Compound  Symmetry  Functional  Absorption cross section per unit volume of a small sphere in water from 400 to 700 nm [μm²/μm³]  Absorption cross section per unit volume of a small sphere in water from 700 to 1350 nm [μm²/μm³]
GaCr2V3  No. 123  r2SCAN  7.3  3.0
R-phase NiTi  No. 147  r2SCAN  12  5.9
PtPdNi4  No. 47  r2SCAN  14  3.1
SnGa3  No. 139  r2SCAN  3.1  1.1
RhCd6O8  No. 225  r2SCAN  4.8  2.1
Mg2Cu2Zn  Immm  r2SCAN  17  2.2
Al16Pd7Hf6  No. 225  r2SCAN  12  4.9
Tl2Sn2Se3  C2/m  r2SCAN+rVV10  7.7  1.1
H2I3  No. 43  r2SCAN+rVV10  1.6  20
Mg4La  No. 71  r2SCAN  15  3.2
RuMnLaC2  No. 119  r2SCAN  16  4.8
SnBaSe2F  No. 129  r2SCAN+rVV10  11  7.8
AlLa5Se4  No. 87  r2SCAN+rVV10  25  12
Sr5Rh2Ag  I4/mcm  r2SCAN  25  7.4
Al2AuPdTi2  No. 187  r2SCAN  18  5.0
Al4Pt3RuY2  No. 115  r2SCAN  21  5.8